Calculated properties

Task: estimate the PBE0-D3(BJ) result for the gas-phase reaction SeMe(SH) → SeMe + SH.
Answer: d(Se-S) to the leaving ligand in the reactant 2.184 Å, total Wiberg-Mayer bond order to the leaving ligand 1.02, relaxed force constant of the cleaved bond, before cleavage 235 N/m, q_Bader(LG), reactant (LG = leaving group) -0.15 e and electronic dissociation energy to frozen fragments 264 kJ/mol